| formula | symmetry | theory | result | measured |
|---|---|---|---|---|
| Ag2InAlTe4 | I-4 | r²SCAN+rVV10 | hole effective mass in the heaviest direction 0.67 m₀; energy separation to the next band at the valence band maximum 0.10 eV; smallest splitting between the lowest and next conduction bands near the conduction band minimum 1.16 eV; smallest energy separation to the next band among states near the valence band maximum 0.03 eV; splitting between the spin-up and spin-down conduction band minima 0.00 eV; depth of the highest opposite-spin valence state below the valence band maximum 0.00 eV | - |
| β-TeO$_{3}$ | - | DFT-r2SCAN | hole effective mass in the heaviest direction 4.511 m₀; energy separation to the next band at the valence band maximum 0.07 eV | - |
| orthorhombic RbAuTe | Pmma, #51 | r²SCAN+rVV10 | hole effective mass in the heaviest direction 0.76 m₀; hole DOS mass 0.75 m₀; energy separation to the next band at the valence band maximum 0.60 eV; smallest energy separation to the next band among states near the valence band maximum 0.31 eV | - |
| orthorhombic LiAgO | Cmme, #67 | DFT-r2SCAN | hole effective mass in the heaviest direction 1.224 m₀; smallest direct gap between the top two valence bands near the band edge 1.11 eV | - |
| monoclinic KSbS$_{2}$ | C2/c, #15 | DFT-r2SCAN | hole effective mass in the heaviest direction 2.029 m₀; energy separation to the next band at the valence band maximum 0.63 eV; largest effective mass of either carrier type along any direction 4.11 m₀ | - |
| monoclinic CuTe$_{2}$I | P2$_{1}$/c, #14 | r²SCAN+rVV10 | hole effective mass in the heaviest direction 2.13 m₀; energy separation to the next band at the valence band maximum 0.25 eV; smallest splitting between the lowest and next conduction bands near the conduction band minimum 0.00 eV; smallest energy separation to the next band among states near the valence band maximum 0.00 eV; mean in-plane effective mass of electrons m$_{e}$* 1.19 m₀ | - |
| trigonal CaMg$_{2}$Sb$_{2}$ | P$\bar{3}$m1, #164 | DFT-r2SCAN | hole effective mass in the heaviest direction 0.74 m₀; energy separation to the next band at the valence band maximum 0.19 eV; smallest splitting between the lowest and next conduction bands near the conduction band minimum 1.07 eV; smallest energy separation to the next band among states near the valence band maximum 0.11 eV; maximum electron or hole effective mass over all directions (r2SCAN) 1.25 m₀ | - |
| tetragonal LaAcO$_{2}$Te | I4mm, #107 | DFT-r2SCAN | hole effective mass in the heaviest direction 2.61 m₀; energy separation to the next band at the valence band maximum 1.00 eV; smallest splitting between the lowest and next conduction bands near the conduction band minimum 0.24 eV; smallest energy separation to the next band among states near the valence band maximum 0.00 eV; splitting between the spin-up and spin-down conduction band minima 0.00 eV; depth of the highest opposite-spin valence state below the valence band maximum 0.00 eV | - |
| chalcopyrite ZnGeP2 | I-42d | DFT-r2SCAN | hole effective mass in the heaviest direction 0.41 m₀; energy separation to the next band at the valence band maximum 0.08 eV; smallest splitting between the lowest and next conduction bands near the conduction band minimum 0.00 eV; smallest energy separation to the next band among states near the valence band maximum 0.01 eV; splitting between the spin-up and spin-down conduction band minima 0.00 eV; depth of the highest opposite-spin valence state below the valence band maximum 0.00 eV | hole mass = 0.5 m_e (chalcopyrite) |
| rhombohedral BaPb$_{2}$V$_{2}$O$_{8}$ | R$\bar{3}$m, #166 | DFT-r2SCAN | hole effective mass in the heaviest direction 2.40 m₀; energy separation to the next band at the valence band maximum 0.48 eV; smallest splitting between the lowest and next conduction bands near the conduction band minimum 0.15 eV; smallest energy separation to the next band among states near the valence band maximum 0.23 eV | - |
| cubic PtPI | F$\bar{4}$3m, #216 | r²SCAN+rVV10 | hole effective mass in the heaviest direction 0.942 m₀; energy separation to the next band at the valence band maximum 0.00 eV; limited DOS effective mass of electrons 0.60 m₀ | - |
| TlBa2VO6 | Fm-3m | DFT-r2SCAN | hole effective mass in the heaviest direction 1.15 m₀; energy separation to the next band at the valence band maximum 0.27 eV; smallest splitting between the lowest and next conduction bands near the conduction band minimum 0.32 eV; smallest energy separation to the next band among states near the valence band maximum 0.00 eV; splitting between the spin-up and spin-down conduction band minima 0.00 eV; depth of the highest opposite-spin valence state below the valence band maximum 0.00 eV | - |
| rhombohedral SrZrN$_{2}$ | R$\bar{3}$m, #166 | DFT-r2SCAN | hole effective mass in the heaviest direction 1.10 m₀; energy separation to the next band at the valence band maximum 0.00 eV; smallest splitting between the lowest and next conduction bands near the conduction band minimum 4.24 eV; smallest energy separation to the next band among states near the valence band maximum 0.00 eV; splitting between the spin-up and spin-down conduction band minima 0.00 eV; depth of the highest opposite-spin valence state below the valence band maximum 0.00 eV | - |
| orthorhombic AgBiSCl$_{2}$ | Cmcm, #63 | DFT-r2SCAN | hole effective mass in the heaviest direction 3.42 m₀; energy separation to the next band at the valence band maximum 0.49 eV; smallest splitting between the lowest and next conduction bands near the conduction band minimum 0.72 eV; smallest energy separation to the next band among states near the valence band maximum 0.39 eV; splitting between the spin-up and spin-down conduction band minima 0.00 eV; depth of the highest opposite-spin valence state below the valence band maximum 0.00 eV | - |
| stannite CuMn$_{2}$InSe$_{4}$ | - | DFT-r2SCAN | hole effective mass in the heaviest direction 3.17 m₀; energy separation to the next band at the valence band maximum 0.04 eV; smallest splitting between the lowest and next conduction bands near the conduction band minimum 1.01 eV; smallest energy separation to the next band among states near the valence band maximum 0.00 eV; splitting between the spin-up and spin-down conduction band minima 0.00 eV; depth of the highest opposite-spin valence state below the valence band maximum 0.00 eV | - |
| cubic Mn$_{3}$GeS$_{4}$ | Pm$\bar{3}$m, #221 | r²SCAN+rVV10 | hole effective mass in the heaviest direction 0.09 m₀; energy separation to the next band at the valence band maximum 1.67 eV; smallest splitting between the lowest and next conduction bands near the conduction band minimum 0.00 eV; smallest energy separation to the next band among states near the valence band maximum 1.57 eV | - |
| rhombohedral GaAlO$_{3}$ | R$\bar{3}$, #148 | DFT-r2SCAN | hole effective mass in the heaviest direction 2.42 m₀; energy separation to the next band at the valence band maximum 0.16 eV; smallest splitting between the lowest and next conduction bands near the conduction band minimum 2.81 eV; smallest energy separation to the next band among states near the valence band maximum 0.01 eV | - |
| chalcopyrite CdGeAs$_{2}$ | I$\bar{4}$2d, #122 | r²SCAN+rVV10 | hole effective mass in the heaviest direction 0.35 m₀; energy separation to the next band at the valence band maximum 0.24 eV; smallest splitting between the lowest and next conduction bands near the conduction band minimum 1.16 eV; smallest energy separation to the next band among states near the valence band maximum 0.15 eV; mean effective mass m* of the heavier charge carrier 0.17 m₀ | hole mass = 0.3 m_e (chalcopyrite, 300 K) |
| rhombohedral CrGeTe$_{3}$ | R$\bar{3}$, #148 | r²SCAN+rVV10 | hole effective mass in the heaviest direction 5.64 m₀; energy separation to the next band at the valence band maximum 0.00 eV; smallest splitting between the lowest and next conduction bands near the conduction band minimum 0.54 eV; smallest energy separation to the next band among states near the valence band maximum 0.00 eV | - |
| rhombohedral Ag$_{2}$TeBr$_{6}$ | R$\bar{3}$, #148 | r²SCAN+rVV10 | hole effective mass in the heaviest direction 3.54 m₀; energy separation to the next band at the valence band maximum 0.11 eV; smallest splitting between the lowest and next conduction bands near the conduction band minimum 0.03 eV; smallest energy separation to the next band among states near the valence band maximum 0.00 eV; average in-plane hole effective mass 2.32 m₀ | - |
| Lu3InO6 | R-3 | DFT-r2SCAN | hole effective mass in the heaviest direction 6.27 m₀; energy separation to the next band at the valence band maximum 0.22 eV; smallest splitting between the lowest and next conduction bands near the conduction band minimum 1.76 eV; smallest energy separation to the next band among states near the valence band maximum 0.00 eV; splitting between the spin-up and spin-down conduction band minima 0.00 eV; depth of the highest opposite-spin valence state below the valence band maximum 0.00 eV | - |
| KCu2TaS4 | Ama2 | r²SCAN+rVV10 | hole effective mass in the heaviest direction 5.24 m₀; energy separation to the next band at the valence band maximum 0.62 eV; smallest splitting between the lowest and next conduction bands near the conduction band minimum 0.00 eV; smallest energy separation to the next band among states near the valence band maximum 0.05 eV | - |
| chalcopyrite CuBSe$_{2}$ | - | r²SCAN+rVV10 | hole effective mass in the heaviest direction 0.65 m₀; energy separation to the next band at the valence band maximum 0.29 eV; smallest splitting between the lowest and next conduction bands near the conduction band minimum 0.70 eV; smallest energy separation to the next band among states near the valence band maximum 0.23 eV; splitting between the spin-up and spin-down conduction band minima 0.00 eV; depth of the highest opposite-spin valence state below the valence band maximum 0.00 eV | - |
| RbLiO | P63/mmc | DFT-r2SCAN | hole effective mass in the heaviest direction 7.69 m₀; energy separation to the next band at the valence band maximum 0.00 eV; smallest splitting between the lowest and next conduction bands near the conduction band minimum 1.39 eV; smallest energy separation to the next band among states near the valence band maximum 0.00 eV | - |
| orthorhombic AgLuSe$_{2}$ | P2$_{1}$2$_{1}$2$_{1}$, #19 | DFT-r2SCAN | hole effective mass in the heaviest direction 0.97 m₀; energy separation to the next band at the valence band maximum 0.35 eV; smallest splitting between the lowest and next conduction bands near the conduction band minimum 0.00 eV; smallest energy separation to the next band among states near the valence band maximum 0.26 eV | - |
| tetragonal Cu$_{2}$ZnSnS$_{4}$ | I$\bar{4}$, #82 | DFT-r2SCAN | hole effective mass in the heaviest direction 0.90 m₀; energy separation to the next band at the valence band maximum 0.07 eV; smallest splitting between the lowest and next conduction bands near the conduction band minimum 1.58 eV; smallest energy separation to the next band among states near the valence band maximum 0.00 eV; mean effective mass m* of the heavier charge carrier 0.85 m₀ | - |
| cubic perovskite KNbO$_{3}$ | - | DFT-r2SCAN | hole effective mass in the heaviest direction 1.98 m₀; energy separation to the next band at the valence band maximum 0.00 eV; smallest splitting between the lowest and next conduction bands near the conduction band minimum 0.00 eV; smallest energy separation to the next band among states near the valence band maximum 0.00 eV; electron Fermi surface complexity factor 9.0 | - |